elementary step SiH3N(CH3)2* ⟶ N(CH3)2* + SiH3* on CoSi2(111) (Si termination) precovered with 1.8 PF3/nm², 1.12 nm² cell / harmonic transition-state theory on RPBE//rev-vdW-DF2 (remark: a lower path may have been missed; may be too fast, as any rise to the separated fragments isn't counted; the reactant is unbound in this method, so this means little) / log10 of the forward rate constant in s⁻¹ at 200 °C: 7.7 / log10 of the forward rate constant in s⁻¹ at 300 °C: 8.5 / log10 of the forward rate constant in s⁻¹ at 400 °C: 9.0
the reaction Ni(dmap)2* → Ni(dmap)* + dmap* on Ni/Si-terminated NiSi(010) (axes b < a < c), dmap: 1-dimethylamino-2-propoxide / harmonic transition-state theory on r²SCAN+rVV10//rev-vdW-DF2 (remark: the same calculation in rev-vdW-DF2 missed its lab check on barriers) / log10 of the forward rate constant in s⁻¹ at 200 °C: 13.0 / log10 of the forward rate constant in s⁻¹ at 300 °C: 13.1 / log10 of the forward rate constant in s⁻¹ at 400 °C: 13.1 / log₁₀(k_−1/s⁻¹), reverse step, per site with θ = 1 for each reacting adsorbate, T = 300 °C: -6.9 / log10 γ at 300 °C, γ = reaction probability per gas-surface collision: 0.0
reaction Ru(acac)2(CO)2* → Ru(CH3C(O)CC(CH3)O)(acac)(CO)2* + H* on Al-terminated RuAl(100) precovered with 22.3 Ru per nm², 1.61 nm² cell, acac: acetylacetonate / harmonic transition-state theory on RPBE//rev-vdW-DF2 (remark: the program warned about an electronic state; the search may have missed a lower arrangement of the layer; may be too fast, as any rise to the separated fragments isn't counted) / log10 of the forward rate constant in s⁻¹ at 200 °C: 5.9 / log10 of the forward rate constant in s⁻¹ at 300 °C: 7.2 / log10 of the forward rate constant in s⁻¹ at 400 °C: 8.1 / log10 γ at 300 °C, γ = reaction probability per gas-surface collision: -0.3
dissociation of adsorbed SiHCl3 into SiHCl2* and Cl* on Si-terminated MoSi2(112) (tetragonal phase) bearing 8.1 CO per nm², 1.24 nm² cell / harmonic transition-state theory on optB88-vdW//rev-vdW-DF2 (remark: the same calculation in rev-vdW-DF2 missed its lab check on clean surfaces' barriers; the surface itself rearranges; the layer rearranges into a lower form than its reference; an adsorbed state may be short-lived; the layer has a lower arrangement that the search missed; the barrier may be too high, as the path starts above the reactants' lowest state; counts from the reactant's rearranged layer; the top may be too high, as its layer is in a higher form than the reactant's; may include a further rebuilding of the surface; a lower path, on which other bonds change too, may exist; may be too fast, as any rise to the separated fragments isn't counted) / log10 of the forward rate constant in s⁻¹ at 200 °C: -4.1 / log10 of the forward rate constant in s⁻¹ at 300 °C: -1.3 / log10 of the forward rate constant in s⁻¹ at 400 °C: 0.6
surface reaction N2H4(ads) → 2 NH2(ads) on Mo(110) with 2.3 preadsorbed acetylacetonate ligands per nm², 1.75 nm² cell, acac: acetylacetonate / harmonic transition-state theory on RPBE//rev-vdW-DF2 (remark: the layer has a lower arrangement that the search missed) / log10 of the forward rate constant in s⁻¹ at 200 °C: 9.8 / log10 of the forward rate constant in s⁻¹ at 300 °C: 10.5 / log10 of the forward rate constant in s⁻¹ at 400 °C: 11.0
reaction cyclo[CH2CH2CH2CH2CH]* → cyclo[CH2CH2CH2CHCH]* + H* on Si/Ti-terminated C54-TiSi2(131) (axes a < b < c) / harmonic transition-state theory on optB88-vdW//rev-vdW-DF2 (remark: the same calculation in rev-vdW-DF2 missed its lab check on barriers) / log10 of the forward rate constant in s⁻¹ at 200 °C: 8.2 / log10 of the forward rate constant in s⁻¹ at 300 °C: 9.3 / log10 of the forward rate constant in s⁻¹ at 400 °C: 10.1 / log₁₀(k_−1/s⁻¹), reverse step, per site with θ = 1 for each reacting adsorbate, T = 300 °C: 10.4
step in which adsorbed RhHF5 and adsorbed H react to give adsorbed RhF5 and adsorbed H2 on Rh(111) / harmonic transition-state theory on RPBE//rev-vdW-DF2 (remark: the path's real top is probably higher; probably too high; only an estimate, as no saddle converged) / lg(kf/s⁻¹) at 200 °C, site-normalised, unit coverages: 13.0 / lg(kf/s⁻¹) at 300 °C, site-normalised, unit coverages: 13.1 / lg(kf/s⁻¹) at 400 °C, site-normalised, unit coverages: 13.1 / log₁₀(k_−1/s⁻¹), reverse step, per site with θ = 1 for each reacting adsorbate, T = 300 °C: 8.8
reaction CNH* → NH* + C* on Al/Cu-terminated θ-CuAl2(101) / harmonic transition-state theory on optB88-vdW//rev-vdW-DF2 (remark: the same calculation in rev-vdW-DF2 missed its lab check on barriers) / log10 of the forward rate constant in s⁻¹ at 200 °C: 3.7 / log10 of the forward rate constant in s⁻¹ at 300 °C: 5.4 / log10 of the forward rate constant in s⁻¹ at 400 °C: 6.5